| Compound | Space group | Functional | B0 [GPa] |
|---|---|---|---|
| PdCoGe | Pnma | DFT (r2SCAN) | 172 |
| Sr5CaRu3H18 | I-4m2 | DFT (r2SCAN) | 54 |
| Na2ZnBe2O4 | Cm | DFT (r2SCAN) | 65 |
| NiHg2CuO4 | P2/c | DFT (r2SCAN) | 117 |